DFT results

When the aqueous cleavage of the Si-Si bond of SiH(OH)-SiH2 in the ring SiH(OH)(SiH2)3 (a cluster model of amorphous silicon) by HF (3 additional explicit H₂O, etchant at 1 mol L⁻¹, associative reaction path) is calculated with B3LYP-D4/C-PCM (remark: this method missed its lab check), the Gibbs energy rise at 25 °C (between the two points that set ωB97M-V's barrier) is 60.0 kJ/mol.
When wurtzite Al₀.₇₅Sc₀.₂₅N doped with 16.7% La on the cation sites (film orientation (0001), biaxial strain +3%, one Al₂₈Sc₁₂La₈N₄₈ SQS, switching path: uniform, via layered hexagonal) is calculated with r²SCAN (remark: the same calculation in r2SCAN+rVV10 missed its lab check; real films switch at far lower fields), the intrinsic coercive field from the path's steepest slope (forward) is 20.2 MV/cm and the intrinsic coercive field from the path's steepest slope (backward) is 20.4 MV/cm.
When the gas-phase reaction TaF5 → TaF4 + F is calculated with CCSD(T)//PBE0-D3(BJ), the bond dissociation enthalpy at 298 K is 584.2 kJ/mol.
We ran HSE on wurtzite AlN doped with 8.33% Cr on the cation sites (unstressed, disorder represented by a single Al₄₄Cr₄N₄₈ quasirandom cell) (remark: the same calculation in r2SCAN+rVV10 missed its lab check) and found that its electromechanical coupling kt² is 10.3 %.
When the reaction Cu(iPr-amd)* → Cu(CH3CH(CH2)NC(CH3)NCH(CH3)CH3)* + H* on Al-terminated θ-CuAl2(001) (iPr-amd: N,N'-diisopropylacetamidinate) is calculated with harmonic transition-state theory on r²SCAN+rVV10//rev-vdW-DF2 (remark: the same calculation in rev-vdW-DF2 missed its lab check on barriers), the log10 of the forward rate constant in s⁻¹ (200 °C) is -1.6, the log10 of the forward rate constant in s⁻¹ (300 °C) is 0.8, the log10 of the forward rate constant in s⁻¹ (400 °C) is 2.5, the log10 of the backward rate constant in s⁻¹ (300 °C, per site at unit coverages) is 2.8 and the log10 of the reaction probability per collision from the gas (300 °C) is 0.0.
When Au_Ga in β-Ga₂O₃ (charge +2, on the Ga site with 6 O at 1.94 to 2.07 Å, atom: Ga with 6 O at 1.90 to 2.17 Å, 3.2 Å from the defect) is calculated with PBEsol ΔSCF on r²SCAN geometries (remark: such values missed their lab check, which had only other elements), the core-level Ga 2p binding-energy shift (relative to the same site in the perfect crystal) is 0.78 eV and the core-level Ga 2p binding-energy shift (relative to the mean over Ga's sites in the perfect crystal) is 0.71 eV.
When a shorted capacitor of tetragonal (P4mm) BaTiO3 (001) between RuO2-ended SrRuO3(001) electrodes (17 cation planes thick, ending in BaO, cubic perovskite SrRuO3 strained to fit the film, abrupt single-domain model, with Pb in place of all the outermost cations at its top interface, polarized toward the top interface, planes counted from the interface that the polarization points away from) is calculated with r²SCAN+rVV10 (remark: not checked against measurements), the density of states at the Fermi level in cation plane 1 is 0.025 per eV per cation, the density of states at the Fermi level in cation plane 2 is 0.025 per eV per cation, the density of states at the Fermi level in cation plane 3 is 0.00092 per eV per cation, the density of states at the Fermi level in cation plane 4 is 0.0010 per eV per cation, the density of states at the Fermi level in cation plane 5 is 1.9e-05 per eV per cation and the density of states at the Fermi level in cation plane 6 is 5.4e-05 per eV per cation.
When an O atom (bonded to 3 In and 1 Zn at 2.10 to 2.38 Å) in amorphous In-Ga-Zn oxide (In:Ga:Zn = 3:1:2) (defect-free, quenched sample 4) is calculated with r²SCAN with semicore states (remark: such values missed their lab check; a learned potential made the glass), the quadrupole coupling C_Q of ¹⁷O is 3.43 MHz.
We ran LC-ωPBE-D3(BJ)/SMD//B3LYP-D4 on F⁻-mediated Si–N bond scission in aqueous solution at a Si(OH)-NH vertex of the Si₄(NH)₆ cage (silicon nitride cluster model, H on the other vertices) (3 additional explicit H₂O, etchant at 1 mol L⁻¹, associative reaction path) (remark: this method missed its lab check) and found that its Gibbs energy of the product complex relative to the separated reactants (25 °C) is -52.3 kJ/mol.
We ran HSE on Cl_O in inverse spinel SnZn₂O₄ (P4₁22, no. 91) (Wyckoff site 8d, coordinated by 3 Zn and 1 Sn at an average distance of 2.04 Å) and found that its distance from the Cl atom to its nearest neighbour, Zn (charge +1) is 2.36 Å and its displacement of the Cl atom from the lattice site (charge +1) is 0.32 Å.
When the CH₃C(O)NC* fragmentation step giving CH₃CO* + CN* on an Ru(0001) slab is calculated with harmonic transition-state theory on RPBE//rev-vdW-DF2, the log10 of the forward rate constant in s⁻¹ (200 °C) is -0.4, the log10 of the forward rate constant in s⁻¹ (300 °C) is 1.9, the log10 of the forward rate constant in s⁻¹ (400 °C) is 3.5 and the log10 of the backward rate constant in s⁻¹ (300 °C, per site at unit coverages) is 2.3.
When the gas-phase reaction WF2Cl4 → WF2Cl3 + Cl is calculated with a collision-limit estimate on PBE0-D3(BJ) (remark: not checked against measurements), the log10 of an upper bound on the high-pressure rate constant in s⁻¹ (200 °C) is -8.5, the log10 of an upper bound on the high-pressure rate constant in s⁻¹ (300 °C) is -3.9 and the log10 of an upper bound on the high-pressure rate constant in s⁻¹ (400 °C) is -0.7.
We ran PBEsol on HSE06 geometries on Ge on In's site next to N on O's site in bixbyite In2O3 (Ia-3) (charge +1, spin 1/2, on the In site with 6 O at a mean 2.18 Å, about C1 symmetry, nucleus: In with 6 O at 2.12 to 2.29 Å, 4.06 Å from the atom with the most spin) (remark: this charge is never the stable one; the sign means little, as η is near 1) and found that its quadrupole coupling eQVzz/h of ¹¹⁵In is -133 MHz.
When Gd,Ce-codoped m-HfO₂ (P21/c), 6.25% Gd and 3.12% Ce per cation site, compensating V_O on 1.56% of O sites (unstressed, disorder represented by a single Hf₂₉Gd₂CeO₆₃ quasirandom cell) is calculated with LDA (remark: not checked against measurements), the shortest edge of the pseudocubic cell is 5.081 Å, the middle edge of the pseudocubic cell is 5.168 Å and the longest edge of the pseudocubic cell is 5.231 Å.
We ran r²SCAN+rVV10 on Cu_5 on H-terminated Ge(100)-(2×1), one H per dimer atom (most stable three-dimensional or standing geometry) and found that its shortest Cu-Cu distance within the cluster is 2.32 Å, its shortest distance to a surface H atom is 1.61 Å, its net Bader charge on the cluster is 0.16 e, its net Hirshfeld spin moment on the cluster is 0.0 μB and its adhesion energy against the free cluster frozen in this shape (positive if bound) is 4.86 eV.
When the (112̄0) 180° domain wall in wurtzite ZnS (armchair IDB, -4% biaxial strain in the c-plane) is calculated with HSE06 on r²SCAN+rVV10 geometries (remark: not checked against measurements), the wall energy is 217.2 mJ/m² and the barrier for the whole wall to move one step is 171.2 mJ/m².